formula; space group; system; method; remark; result; experiment
Cu; Fm3̄m; interstitial B paired with Al substituting for Cu, supercell with 108 lattice sites; r2SCAN; -; distance between the aluminum and boron atoms in the most energetically favorable arrangement found 4.06 angstrom; -
NH on Mo(321); -; simulation cell of 1.11 nm² in the surface plane; rev-vdW-DF2; "the surface itself rearranges; a forced packing, past saturation"; "work function at a coverage of 21.6 per nm² 3.77 eV; mean net charge per adsorbate from Bader analysis, coverage 21.6 per nm² -0.82 e"; -
amorphous SiO₂ surface model (OH coverage = 4.1 nm⁻²); -; "band of the N-C stretch of CH3 bonded to N (mixed with the skeletal bend at Hf bonded to three N and O; N-C stretch of CH2 bonded to C and N; the higher in wavenumber of 2 such; 2 modes per cell) at the reacting site before the step O-H* + O-Hf(NEtMe)3* → (O)2Hf(NEtMe)2* + HNEtMe (earlier: Hf(NEtMe)4 binds at O-H and loses NEtMe as HNEtMe), lateral cell size 1.5 nm²"; r2SCAN+rVV10; one small patch, and a learned potential made the glass; "average length of the stretching bonds 1.463 angstrom; Cartesian interatomic force constant along the bond 18.6 eV/Å²; share of the assigned vibration in the band 19 %"; -
amorphous In-Ga-Zn oxide (In:Ga:Zn = 4:2:3); -; "Zn atom (bonded to 4 O; 2.69 Å from the defect) at interstitial H (charge +1; as a hydroxyl; nearest metals Ga at 2.4 Å, Zn at 2.5 Å, In at 2.5 Å, Zn at 2.7 Å and In at 2.7 Å)"; r2SCAN; "such values missed their lab check; a learned potential made the glass"; "QCC C_Q for Zn-67 25.9 MHz; asymmetry parameter η of the electric field gradient tensor 0.80"; -
Si₃N₄ capped with SiO₂; -; "O atom (bonded to 2 Si at 1.59 to 1.63 Å with an angle of 132°; 4.3 Å from the defect's centre; 0.9 Å into the amorphous SiO2 from the interface) at an O vacancy (charge -1; spin moment 1 μB; 2.7 Å into the amorphous SiO2 from the interface) in a stack"; PBEsol ΔSCF on HSE06 geometries; "atoms' shifts narrowly missed their lab check; one small model of the interface"; "oxygen 1s chemical shift excluding final-state screening, referred to the average photoemission line inside the amorphous SiO₂ film without the defect -0.80 eV; final-state shift ΔE_FS(O 1s) vs. the mean line inside a-SiO₂ without the defect -0.34 eV"; -
Al₃Sc; Pm3̄m; Sc-site In; PBEsol on r2SCAN geometries; not checked against measurements; heat of solution of indium (references: bulk In and bulk Sc) 3.46 eV; -
B in place of Ga at the 180° domain wall on (10-10) in wurtzite GaN; -; the zigzag inversion boundary IDB*, charge 0, one defect per 99 Å² of wall, wall moving held flat; PBEsol on r2SCAN+rVV10 geometries; not checked against measurements; "domain-wall step barrier through the defect, easier direction 3.085 eV; migration barrier for the domain-wall step through the defect, harder direction 3.095 eV; E_a for domain-wall motion past the defect (overall, easy direction) 3.476 eV; E_a for domain-wall motion past the defect (overall, hard direction) 3.476 eV; domain-wall propagation barrier in the absence of the defect, at equal wall area 3.305 eV"; -
β-Ta₂H; -; lattice constants ordered as a < b < c; PBEsol; -; "lattice parameter a 3.377 angstrom; cell parameter along the b axis 4.733 angstrom; lattice parameter c 4.755 angstrom"; a = 3.359, c = 3.398 Å (β, pseudo-cubic cell, gamma 90.5 deg, on the paper's own axes)